DFT results

Q: What does r2SCAN+rVV10 give for Rb₂Pu₂TiSe₆ [C2/m]?
A: The occupied Ti 3d band center relative to the valence band maximum is -3.21 eV, the Se 4p electron count per atom (filled states) is 4.6 and the occupied Se 4p band center relative to the valence band maximum is -2.84 eV.

Q: What does r2SCAN give for CaYAu₂ [P4/mmm]?
A: The Vzz(Ca) is -0.79 ×10²¹ V/m², the asymmetry parameter of the electric field gradient at Ca is 0.00, the magnitude of the Ca quadrupole coupling constant is 0.776 MHz, the Ca NQR frequency ν_NQR (highest line) is 0.166 MHz, the Vzz(Y) is 0.72 ×10²¹ V/m² and the asymmetry parameter of the electric field gradient at Y is 0.00.

Q: What does r2SCAN give for GdCuO₂ [R3̄m]?
A: The elastic shear modulus is 32.6 GPa, the E-modulus is 89.8 GPa, the negative ratio of transverse to axial strain is 0.38, the mass per unit volume is 6.56 g cm⁻³, the bulk modulus B is 120 GPa and the universal anisotropy index A^U is 3.7.

Q: What does r2SCAN give for Sc₃As₂Te [P6₃/mmc]?
A: The hyperbolic bandwidth is 0.37 eV and the mean imaginary part of the interband dielectric function from 800 to 2500 nm is 13.

Q: What does r2SCAN+rVV10 give for BaLaAgTe₂S [Cmcm]?
A: The Ag 4d electron count per atom (filled states) is 9.8, the occupied Ag 4d band center relative to the valence band maximum is -3.92 eV, the Ba 5p electron count per atom (filled states) is 6.0, the occupied Ba 5p band center relative to the valence band maximum is -12.98 eV, the La 5d electron count per atom (filled states) is 1.9 and the La 4f electron count per atom (filled states) is 0.2.

Task: estimate the r2SCAN+rVV10 result for Li2PbSnCl8 [P-1].
Answer: Cl 3p electron count per atom (filled states) 5.5 and occupied Cl 3p band center relative to the valence band maximum -1.84 eV

Q: What does r2SCAN+rVV10 give for K2Se5 [C2/m]?
A: The electron density-of-states effective mass is 1.1 m_0, the conduction band effective density of states Nc at 300 K is 2.9e+19 cm^-3, the energy separation between the two lowest conduction bands is 0.64 eV, the hole effective mass mp* is 0.45 m_0, the mh* (DOS) is 0.54 m_0 and the valence-band effective DOS at 300 K is 1e+19 cm^-3.

Q: What does r2SCAN give for TiZnSn [Cmmm]?
A: The formation energy per atom is -0.22 eV/atom.